Computed values

## V_O+H complex in a-InZnO with In:Zn = 2:1, mean over the 3 sites having 2 In and 2 Zn as neighbours
hybrid DFT (HSE06) results
remark: a learned potential made the glass; not checked against measurements
energy change per H on filling the vacancy from H2 gas (negative if energy is released), charge state +2 when empty and +1 when filled, EF = EC: 0.31 eV

## R3m-phase InGaZnO4 doped on the Zn site at Si/(Si + Zn) = 11.1 at.% (1.4×10²¹ Si atoms/cm³), non-SOC calculation, crystal with distinct Ga and Zn layers, ordered array of charge-neutral dopants, undoped lattice constants from r2SCAN
TASK on r2SCAN geometries results
remark: the same calculation in HSE06 missed its lab check
Fermi level position with respect to the valence band edge (EF − Ev): 4.429 eV
energy upshift ΔE of the fundamental absorption edge: 1.763 eV
optical (conductivity) effective mass of electrons: 0.642 m₀
ωp (unscreened): 2.42 eV

## Al60Ti40 (amorphous), spin-unpolarized
RPBE on rescaled r2SCAN cells results
remark: not checked against measurements; a learned potential made the glass
ρm: 3.44 g/cm³

## amorphous SiO2 film surface with an areal OH density of 4.1/nm², reaction O-H* + Hf(MeCp)2Me2 → O-Hf(MeCp)Me2* + MeCpH (Hf(MeCp)2Me2 = dimethylbis(methylcyclopentadienyl)hafnium), supercell area of 1.45 nm²
r2SCAN+rVV10 results
remark: not checked against measurements; one patch of a glass that a learned potential made; the slab has a lower form
ΔE_rxn (separated reactants → adsorbed products): -1.06 eV
ΔEr for non-interacting reactants going to non-interacting products: -0.26 eV
reaction energy for desorption of the gaseous product: 0.79 eV

## bare amorphous InGaZnO4, surface Zn atom (bonded to H and 3 O; 1.1 Å below the adsorbate-free surface's top heavy atom) beside intact adsorbed SiH2I2, coverage 0.86 per nm²
r2SCAN on r2SCAN+rVV10 geometries results
remark: one small patch, and a learned potential made the glass; at best metastable, as a reacted form is lower
Q_Bader of Zn (ground state): 1.22 e
Bader charge of Zn with the core hole (hole charge included): 1.77 e

## AlAu (P21/m), random distribution of aluminum vacancies, Al-site fraction 12%, overall site fraction 6.0/100, no phonons, direction-averaged
PBEsol + Kubo-Greenwood results
remark: not checked against measurements; the perfect host distorts too; a cell changed shape, which a film might not allow
residual (zero-temperature) resistivity: 42.4 micro-ohm cm
residual resistivity per unit defect concentration: 7.1 μΩ cm per % of sites

## wurtzite Al0.75Sc0.25N doped with 2.08% In on the cation sites, zero pressure, single Al35Sc12InN48 SQS realization, uniform (no nucleation or domain walls) switching through the layered hexagonal structure
HSE06 on r2SCAN+rVV10 geometries results
calculated E_gap (at the transition state): 3.20 eV

## amorphous In-Ga-Zn oxide (In:Ga:Zn = 1:3:2), Zn atom (bonded to 5 O; 3.28 Å from the defect) at an O vacancy holding one H (charge +1; as H on metal; the missing O was bonded to 1 In, 1 Ga and 1 Zn; nearest metals Zn at 1.7 Å, Ga at 2.0 Å, In at 2.6 Å, Ga at 3.1 Å and Ga at 3.2 Å)
DFT (r2SCAN) results
remark: such values missed their lab check; a learned potential made the glass
C_Q(⁶⁷Zn): 17.2 MHz
EFG asymmetry parameter η: 0.82